First-principles data

Within Boltzmann equation in the hybrid HSE06, AuLaCa2F8 (#139) (temperature: 300) is found to have an average fractional linewidth Γ/ω at T = 300 K from the HSE06 phonon BTE of 10.70 %.

Within Boltzmann equation in the hybrid HSE06, FeMnYO5 (#55) (temperature: 300) is found to have an average fractional linewidth Γ/ω at T = 300 K from the HSE06 phonon BTE of 1.59 % and an off-diagonal share of the lattice thermal conductivity at 300 K in an HSE06 BTE calculation of 6.67 %.

VMnCuO4 (#63) was studied in Boltzmann equation in the hybrid HSE06, where its average fractional linewidth Γ/ω at T = 300 K from the HSE06 phonon BTE equals 19.34 %.